First-principles data

Crystal & Symmetry & Case & Method & Remark & Result \\
\hline
(101) surface of α-cristobalite SiO$_2$ with 4.9 Q³ silanols/nm² & - & band of the Si-O stretch of OH bonded to Si (mixed with the motion of the slab's own bonds; bend of OH bonded to Si; the higher in wavenumber of 2 such; 2 modes per cell) at the reacting site before the step O-MoCl4* + BEt3 → O-MoEtCl3* + BEt2Cl (earlier: MoCl5 binds at O-H and loses Cl as HCl), 1.6 nm² surface cell & rev-vdW-DF2 & not checked against measurements & IR band intensity per simulation cell (electric field along the surface normal) 18 km/mol \\
monoclinic HfO$_2$ & P2$_1$/c, No. 14 & Hf-site Ti neighboring Hf-site Y, charge 0, spin 1/2, about C1 symmetry, nucleus: Hf with 7 O at 2.01 to 2.28 Å, 2.16 Å from the atom with the most spin & DFT-HSE06 & a lower, rearranged state exists & site spin magnetisation (Voronoi-cell integration) -0.005 electrons; d-orbital spin population in the atom's PAW sphere -0.005 electrons \\
amorphous In-Ga-O with In:Ga = 2:1 & - & O atom (neighbours In at 2.03 Å (which has 6 O), In at 2.07 Å (5 O), In at 2.15 Å (6 O); 2.72 Å from the defect) at an O vacancy holding one H (charge +1; as H on metal; the missing O was bonded to 2 In and 2 Ga; nearest metals Ga at 1.8 Å, Ga at 2.6 Å, In at 2.7 Å, Ga at 3.5 Å and Ga at 3.5 Å) & DFT-r2SCAN & such values missed their lab check; a learned potential made the glass; includes a lasting rearrangement of the glass & oxygen-17 quadrupolar coupling C_Q 5.80 MHz; quadrupolar asymmetry 0.42 \\
elementary step CH$_3$OH(ad) → CH$_3$O(ad) + H(ad) on acac-modified Ru(10$\bar{1}$5) (ligand density 1.8 nm⁻²) & - & 1.69 nm² cell, acac: acetylacetonate & optB88-vdW//rev-vdW-DF2 & the same calculation in rev-vdW-DF2 missed its lab check on clean surfaces' barriers; the barrier may be too high, as the path starts above the reactants' lowest state & intrinsic activation energy of the surface step, from the adsorbed reactant 1.16 eV; reverse reaction barrier with respect to separately adsorbed products 1.72 eV \\
the aqueous oxidation of the Ge-Si bond of Ge(SiH3)2(OH)-SiH3 (a cluster model of SiGe) by H2O2 with HCl & - & 3 further explicit waters, etchant at 1 mol/L, its parts already together, multistep oxidation & ωB97M-V/SMD//B3LYP-D4 & this method missed its lab check; ωB97M-V's barriers for Ge and SiGe are far above those from measured etch rates & in vacuo electronic energy contribution to the free energy of activation at 25 °C 53.6 kJ/mol; continuum solvation correction ΔΔG_solv to the free-energy barrier at 25 °C -28.3 kJ/mol; ZPE correction to the activation free energy at 25 °C 2.8 kJ/mol; thermal enthalpy contribution to the Gibbs free energy of activation at 25 °C 0.3 kJ/mol; activation entropy term −TΔS‡ at 25 °C 53.6 kJ/mol \\
V_Ga near the interface of pseudomorphic Al$_{0.25}$Ga$_{0.75}$N on GaN(0001) & - & GaN (000$\bar{1}$) N-face against Al$_{0.25}$Ga$_{0.75}$N, interface 2, 1.0 Å into Al$_{0.25}$Ga$_{0.75}$N, site bonded to 4 N & DFT-HSE06 & one site in one model & net spin magnetic moment in charge state 0 3 Bohr magnetons; R$_{min}$(N-N) across the vacancy (charge 0) 3.47 angstrom; Hirshfeld spin moment of the N atom carrying the most spin, charge state 0 0.61 Bohr magnetons \\
pristine GaN(10$\bar{1}$0) surface & - & reaction NH3 → NH2* + H* (dissociative adsorption), 0.99 nm² supercell & transition-state theory on RPBE//r2SCAN+rVV10 & r2SCAN+rVV10 missed its lab check on barriers & common logarithm of the rate constant in s⁻¹ for the adsorbed reactant to cross the barrier at 100 °C 11.6; common logarithm of the rate constant in s⁻¹ for the adsorbed reactant to cross the barrier at 200 °C 11.9; common logarithm of the rate constant in s⁻¹ for the adsorbed reactant to cross the barrier at 300 °C 12.0; common logarithm of the rate constant in s⁻¹ for the adsorbed reactant to cross the barrier at 400 °C 12.1 \\
hydroxylated α-phase Al$_2$O$_3$(0001) at 15.3 bridging OH per nm² & - & reaction O-H* + O-Zr(OH)3* → (O)2Zr(OH)2* + H2O (condensation; following O-H* + ZrCl4 → O-ZrCl3* + HCl and then O-ZrCl3* + H2O → O-ZrCl2(OH)* + HCl and then O-ZrCl2(OH)* + H2O → O-ZrCl(OH)2* + HCl and then O-ZrCl(OH)2* + H2O → O-Zr(OH)3* + HCl; the grafted Zr is bonded to one O and two OH of the surface), cell area 1.37 nm² & HSE06-D3(BJ)//r2SCAN+rVV10 & not checked against measurements & activation energy 0.66 eV; reverse energy barrier from the product state before desorption 0.33 eV; overall barrier height including desorption, max(E$_j$ − E$_i$) over all states i and later states j 1.32 eV \\
a single Zn adatom on Hf(0001) & - & - & transition-state theory on RPBE with PBEsol's prefactor & the same calculation in r2SCAN+rVV10 missed its lab check on barriers; the slab's magnetism may be an artefact & single-path hopping rate in the most favorable direction at 25 °C 6.4e+09 s⁻¹; single-path hopping rate in the most favorable direction at 100 °C 2.1e+10 s⁻¹; single-path hopping rate in the most favorable direction at 250 °C 7.9e+10 s⁻¹ \\
monoclinic ZrO$_2$ & P2$_1$/c, No. 14 & Zr-site Al neighboring O-site C, charge 0, spin 1/2, on the O site with 3 Zr at a mean 2.09 Å, about C1 symmetry, nucleus: O with 4 Zr at 2.12 to 2.37 Å, 2.84 Å from the atom with the most spin & r2SCAN on HSE06 geometries & this charge is never the stable one; in a test radical the isotropic part was over 25% off the all-electron value & ¹⁷O hyperfine coupling (A$_{xx}$ + A$_{yy}$ + A$_{zz}$)/3 -10.4 MHz; anisotropic ¹⁷O hyperfine coupling constant b (A∥ = a + 2b) -2.75 MHz \\
amorphous multicomponent oxide with In, Ga and Zn cations in a mole ratio of 1:4:1 & - & O atom (neighbours Ga at 1.81 Å (which has 4 O), Ga at 1.88 Å (5 O), Zn at 2.07 Å (5 O)), pristine, quenched model 5, 1 eV broadening, energies calibrated against the measured ZnO peak & r2SCAN with half a core hole & such values missed their lab check; a learned potential made the glass & onset energy of the oxygen K-edge NEXAFS spectrum at the 0.25 Mb level 532.32 eV; O K-edge absorption centroid position in the 528–548 eV window 539.30 eV; position of the 1st of 4 absorption peaks at the O K edge 534.6 eV; absorption peak position E$_{peak}$ at the O K edge (peak 2 of 4) 537.8 eV; O K-edge XANES peak position (peak 3 of 4) 541.8 eV; O K-edge XANES peak energy (peak 4 of 4) 545.2 eV \\
NbAl$_3$ & I4/mmm, No. 139 & D0₂₂, (001)[010] shear, other stress components relaxed & DFT-r2SCAN & - & lowest phonon frequency at 17.5% shear strain (small-supercell wavevectors, translational modes excluded, negative if imaginary) 2.79 THz \\
β-Ga2O3 & C2/m & In on Ga's site next to a vacancy of Ga, charge -2, spin 1/2, on the Ga site with 4 O at a mean 1.84 Å and the Ga site with 6 O at a mean 2.00 Å, about Cs symmetry, nucleus: O with 4 Ga at 1.87 to 2.10 Å, 2.72 Å from the atom with the most spin, mean of 2 alike & r2SCAN on HSE06 geometries & - & ¹⁷O nuclear quadrupole coupling e²Qq/h -2.18 MHz; site spin magnetisation (Voronoi-cell integration) 0.033 electrons \\
reaction Ir(C2H4)2(Cp)* → Ir(C2H4)(Cp)* + C2H4* on Ir(211) precovered with 7.7 NH per nm² & - & supercell area of 1.82 nm² & rev-vdW-DF2 & this method missed its lab check on clean surfaces' barriers; an adsorbate's ring lies on the surface, and has nearly left its metal; the barrier may be too high, as the path starts above the reactants' lowest state; DFT didn't follow the whole path & intrinsic activation energy of the surface step, from the adsorbed reactant 0.48 eV \\
interstitial Cl in a-InGaZnO$_4$ at a reduced density of 5.24 g/cm³ & - & where at net charge -1 it sits as a chloride ion forming a 2.52 Å Cl–Zn bond plus 2.70 Å and 2.87 Å Cl–In bonds, electron chemical potential at the CBM, referred to (1/2)Cl$_2$ & DFT-HSE06 & a learned potential made the glass; not checked against measurements; one site in one model; includes a lasting rearrangement of the glass & defect formation energy, q = -1 -1.44 eV \\
Mo & Im$\bar{3}$m, No. 229 & randomly distributed substitutional Ni on Mo sites, defect-to-lattice-site ratio 3.0:100, frozen ions, orientationally averaged & PBEsol + Kubo-Greenwood & - & residual resistivity ρ$_0$ 19.5 μΩ·cm; ρ$_{res}$/c (c = defect concentration) 6.5 μΩ cm per % of sites \\
amorphous In-Ga-Zn oxide (In:Ga:Zn = 1:3:6) & - & O atom (bonded to 1 In, 1 Ga and 2 Zn; to 1 In, 2 Ga and 1 Zn without the defect; 3.92 Å from the defect) at interstitial H (charge +1; as a hydroxyl; nearest metals Zn at 2.4 Å, Zn at 2.4 Å, Zn at 2.5 Å, In at 2.8 Å and Ga at 2.8 Å) & DFT-r2SCAN & such values missed their lab check; a learned potential made the glass; includes a lasting rearrangement of the glass & oxygen-17 quadrupolar coupling C_Q -2.02 MHz; quadrupolar asymmetry 0.84 \\
clean bixbyite Y$_2$O$_3$(111) & - & reaction Y(CH3COO)* + CH3COOH(g) → Y(CH3COO)2* + H* (on O) at a top Y atom (originally bonded to 5 O), 1.94 nm² supercell & RPBE//r2SCAN+rVV10 & not checked against measurements; a state may be metastable & energy of reaction for ligand uptake -0.91 eV \\
4H-SiC & - & Si-site As neighboring Si-site vanadium, first defect on the hexagonal (h) and second on the cubic (k) Si site, net magnetic moment 0 μB when the charge is +2 and 1 μB when it is +1 & DFT-HSE06 & the pair isn't bound at some charges; such values missed their lab check & reorganization energy in charge state +2, from the optimized geometry of charge state +1 0.34 eV; mean number of phonons emitted (Huang–Rhys factor) on relaxing in charge state +2 from the charge +1 geometry 4.2; effective vibrational energy ħΩ of the charge +2 state along the +2/+1 configuration coordinate 73 meV; reorganization energy in charge state +1, from the optimized geometry of charge state +2 0.34 eV; mean number of phonons emitted (Huang–Rhys factor) on relaxing in charge state +1 from the charge +2 geometry 4.3; effective vibrational energy ħΩ of the charge +1 state along the +2/+1 configuration coordinate 72 meV \\
MgO & Fm-3m & interstitial Ni, in the lowest form on its migration path & DFT-PBEsol & a rival form or path lies close; the supercell may bias an open shell's anisotropy; not checked against measurements & lowest principal elastic dipole moment at charge +2 and E$_F$ = E$_v$ (positive sign: defect expands the lattice) 22.4 eV; P$_2$ (principal elastic dipole components ordered P$_1$ ≤ P$_2$ ≤ P$_3$, positive = expansive), q = +2, E$_F$ = E$_{VBM}$ 23.3 eV; largest principal value of the elastic dipole tensor in charge state +2 with the Fermi level at the VBM (positive for lattice expansion) 24.3 eV \\
gaseous RuO(CH3)Cp(CO) & - & - & ωB97M-V//ωB97X-D3(BJ) & - & ground-state spin multiplicity (2S+1) 3 \\